DFT results

the aqueous 1:1 reaction of [La(H₂O)₉]³⁺ with the C₃H₂O₄²⁻ anion yielding [La(C₃H₂O₄)(H₂O)₈]⁺ plus H₂O (ligand, in any protonation state: malonate) was studied in ωB97M-V/C-PCM//B3LYP-D4 with no outer waters (remark: the same calculation in ωB97M-V/SMD missed its lab check), where its log K for binding at 25 °C equals 17.5. the anation of [Fe(H₂O)₆]³⁺ by C₃H₃N₂⁻ in aqueous medium to yield [Fe(C₃H₄N₂)(OH)(H₂O)₄]²⁺ and H₂O (ligand, in any protonation state: pyrazole) was studied in ωB97M-V/SMD//B3LYP-D4 with 12 explicit outer waters (remark: this method missed its lab check; the method's mean absolute error on like measurements is 1.8 log units), where its log K for binding at 25 °C equals 13.8 and its standard Gibbs free energy of reaction at 25 °C equals -79.0 kJ mol⁻¹. the ligand substitution [Pb(NH₃)(H₂O)₅]²⁺ + NH₃ ⇄ [Pb(NH₃)₂(H₂O)₂]²⁺ + 3 H₂O in aqueous medium was studied in ωB97M-V/SMD//B3LYP-D4 with 12 explicit outer waters (remark: this method missed its lab check; the method's mean absolute error on like measurements is 1.8 log units), where its log K for binding at 25 °C equals 1.7 and its standard Gibbs free energy of reaction at 25 °C equals -9.8 kJ mol⁻¹. Within ωB97M-V/SMD//B3LYP-D4 with 12 explicit outer waters, the aqueous equilibrium [Ce(H2O)8]³⁺ + C6H4O2²⁻ ⇌ [Ce(C6H4O2)(H2O)6]⁺ + 2 H2O (ligand, in any protonation state: catecholate) (remark: this method missed its lab check; the method's mean absolute error on like measurements is 1.8 log units) is found to have a log K for binding at 25 °C of 14.2 and a standard Gibbs free energy of reaction at 25 °C of -80.8 kJ mol⁻¹. NH₃ binding to [Co(NH₃)₃(H₂O)₃]²⁺ in water (giving [Co(NH₃)₄(H₂O)₂]²⁺ + H₂O) was studied in ωB97M-V/SMD//B3LYP-D4 with no outer waters (remark: this method missed its lab check; the method's mean absolute error on like measurements is 8.1 log units), where its log K for binding at 25 °C equals 4.1 and its standard Gibbs free energy of reaction at 25 °C equals -23.5 kJ mol⁻¹. Within PBE0-D3(BJ)/SMD//B3LYP-D4 with 12 explicit outer waters, the aqueous equilibrium [Ce(H2O)8]³⁺ + NH3 ⇌ [Ce(NH3)(H2O)8]³⁺ (remark: the same calculation in ωB97M-V/SMD missed its lab check; the method's mean absolute error on like measurements is 2.2 log units) is found to have a log K for binding at 25 °C of 1.6. Within PBE0-D3(BJ)/SMD//B3LYP-D4 with 12 explicit outer waters, the aqueous equilibrium [AuCl(H2O)3]²⁺ + Cl⁻ ⇌ [AuCl2(H2O)2]⁺ + H2O (remark: the same calculation in ωB97M-V/SMD missed its lab check; the method's mean absolute error on like measurements is 2.2 log units) is found to have a log K for binding at 25 °C of 6.4. Within ωB97M-V/SMD//B3LYP-D4 with no outer waters, the aqueous equilibrium [In(H2O)6]³⁺ + C2H3N3 ⇌ [In(C2H3N3)(H2O)5]³⁺ + H2O (ligand, in any protonation state: 1,2,3-triazole) (remark: this method missed its lab check; the method's mean absolute error on like measurements is 8.1 log units) is found to have a log K for binding at 25 °C of 1.9 and a standard Gibbs free energy of reaction at 25 °C of -11.1 kJ mol⁻¹. the reaction of [Fe(H₂O)₆]³⁺ with NH₂OH in water to yield [Fe(NH₂OH)(H₂O)₅]³⁺ and H₂O (ligand, in any protonation state: hydroxylamine) was studied in ωB97M-V/SMD//B3LYP-D4 with 12 explicit outer waters (remark: this method missed its lab check; the method's mean absolute error on like measurements is 1.8 log units), where its log K for binding at 25 °C equals 5.0 and its standard Gibbs free energy of reaction at 25 °C equals -28.8 kJ mol⁻¹. the anation of [Al(H₂O)₆]³⁺ by NCS⁻ in aqueous medium to yield [Al(NCS)(H₂O)₅]²⁺ and H₂O (ligand, in any protonation state: thiocyanate) was studied in r2SCAN-D4/SMD//B3LYP-D4 with 12 explicit outer waters (remark: the same calculation in ωB97M-V/SMD missed its lab check; the method's mean absolute error on like measurements is 1.9 log units), where its log K for binding at 25 °C equals 0.9. Within ωB97M-V/C-PCM//B3LYP-D4 with no outer waters, the anation of [Ga(H₂O)₆]³⁺ by CH₃O₃S⁻ in aqueous medium to yield [Ga(CH₃O₃S)(H₂O)₅]²⁺ and H₂O (ligand, in any protonation state: methanesulfonate) (remark: the same calculation in ωB97M-V/SMD missed its lab check) is found to have a log K for binding at 25 °C of 11.6. Within PBE0-D3(BJ)/SMD//B3LYP-D4 with no outer waters, the inner-sphere complexation of [Co(H₂O)₆]²⁺ with F⁻ in water to give [CoF(H₂O)₅]⁺ and H₂O (remark: the same calculation in ωB97M-V/SMD missed its lab check; the method's mean absolute error on like measurements is 8.8 log units) is found to have a log K for binding at 25 °C of 13.4. [Ga(H₂O)₆]3+ + C₅HF₆O₂- = [Ga(C₅HF₆O₂)(H₂O)₄]2+ + 2 H₂O (aqueous) (ligand, in any protonation state: hexafluoroacetylacetonate) was studied in ωB97M-V/SMD//B3LYP-D4 with no outer waters (remark: this method missed its lab check; the method's mean absolute error on like measurements is 8.1 log units), where its log K for binding at 25 °C equals 9.8 and its standard Gibbs free energy of reaction at 25 °C equals -56.0 kJ mol⁻¹. Within PBE0-D3(BJ)/SMD//B3LYP-D4 with 12 explicit outer waters, aqueous complex formation ([Ni(H₂O)₆]^2+ + CN^- = [Ni(CN)(H₂O)₅]^+ + H₂O) (ligand, in any protonation state: cyanide) (remark: the same calculation in ωB97M-V/SMD missed its lab check; the method's mean absolute error on like measurements is 2.2 log units) is found to have a log K for binding at 25 °C of 10.4. the displacement of one H₂O from aqueous [Al(H₂O)₆]³⁺ by Cl⁻ to form [AlCl(H₂O)₅]²⁺ was studied in r2SCAN-D4/SMD//B3LYP-D4 with no outer waters (remark: the same calculation in ωB97M-V/SMD missed its lab check; the method's mean absolute error on like measurements is 8.8 log units), where its log K for binding at 25 °C equals 7.1. Within r2SCAN-D4/SMD//B3LYP-D4 with no outer waters, the complexation equilibrium [Pb(H₂O)₆]²⁺ + C₃H₃N₂⁻ ⇌ [Pb(C₃H₄N₂)(OH)(H₂O)₂]⁺ + 3 H₂O in water (ligand, in any protonation state: imidazole) (remark: the same calculation in ωB97M-V/SMD missed its lab check; the method's mean absolute error on like measurements is 8.8 log units) is found to have a log K for binding at 25 °C of 14.4. aqueous complex formation ([Co(H₂O)₆]^2+ + C₆H₅O^- = [Co(C₆H₅O)(H₂O)₅]^+ + H₂O) (ligand, in any protonation state: phenolate) was studied in ωB97M-V/SMD//B3LYP-D4 with 12 explicit outer waters (remark: this method missed its lab check; the method's mean absolute error on like measurements is 1.8 log units), where its log K for binding at 25 °C equals 2.6 and its standard Gibbs free energy of reaction at 25 °C equals -14.7 kJ mol⁻¹. the aqueous equilibrium [Fe(H2O)6]³⁺ + C2H3N4⁻ ⇌ [Fe(C2H4N4)(OH)(H2O)4]²⁺ + H2O (ligand, in any protonation state: 3-amino-1,2,4-triazole) was studied in PBE0-D3(BJ)/SMD//B3LYP-D4 with 12 explicit outer waters (remark: the same calculation in ωB97M-V/SMD missed its lab check; the method's mean absolute error on like measurements is 2.2 log units), where its log K for binding at 25 °C equals 12.8. Within r2SCAN-D4/SMD//B3LYP-D4 with no outer waters, the conversion of [Fe(H₂O)₆]²⁺ to dissolved [Fe(C₆H₄O₂)(H₂O)₄] in water with uptake of one C₆H₄O₂²⁻ and loss of 2 H₂O (ligand, in any protonation state: catecholate) (remark: the same calculation in ωB97M-V/SMD missed its lab check; the method's mean absolute error on like measurements is 8.8 log units) is found to have a log K for binding at 25 °C of 25.0. Within LC-ωPBE-D3(BJ)/SMD//B3LYP-D4 with no outer waters, the reaction of [Ga(NH₃)₂(H₂O)₄]³⁺ with NH₃ in water to yield [Ga(NH₃)₃(H₂O)₃]³⁺ and H₂O (remark: the same calculation in ωB97M-V/SMD missed its lab check; the method's mean absolute error on like measurements is 8.8 log units) is found to have a log K for binding at 25 °C of 7.1. the ligand substitution [Cu(C₂H₇NO)(H₂O)₄]²⁺ + C₂H₇NO ⇄ [Cu(C₂H₇NO)₂(H₂O)₂]²⁺ + 2 H₂O in aqueous medium (ligand, in any protonation state: ethanolamine) was studied in ωB97M-V/SMD//B3LYP-D4 with no outer waters (remark: this method missed its lab check; the method's mean absolute error on like measurements is 8.1 log units), where its log K for binding at 25 °C equals 8.2 and its standard Gibbs free energy of reaction at 25 °C equals -47.0 kJ mol⁻¹. the aqueous complexation of [Sr(H₂O)₉]²⁺ by C₆H₅O₇³⁻ yielding [Sr(C₆H₅O₇)(H₂O)₅]⁻ plus 4 H₂O (ligand, in any protonation state: citrate) was studied in ωB97M-V/C-PCM//B3LYP-D4 with no outer waters (remark: the same calculation in ωB97M-V/SMD missed its lab check), where its log K for binding at 25 °C equals 17.1. the aqueous equilibrium [Cu(H2O)6]²⁺ + NH3 ⇌ [Cu(NH3)(H2O)4]²⁺ + 2 H2O was studied in r2SCAN-D4/SMD//B3LYP-D4 with no outer waters (remark: the same calculation in ωB97M-V/SMD missed its lab check; the method's mean absolute error on like measurements is 8.8 log units), where its log K for binding at 25 °C equals 8.1. the anation of [Ru(H₂O)₆]³⁺ by NO₃⁻ in aqueous medium to yield [Ru(NO₃)(H₂O)₅]²⁺ and H₂O (ligand, in any protonation state: nitrate) was studied in r2SCAN-D4/SMD//B3LYP-D4 with 12 explicit outer waters (remark: the same calculation in ωB97M-V/SMD missed its lab check; the method's mean absolute error on like measurements is 1.9 log units), where its log K for binding at 25 °C equals 3.1.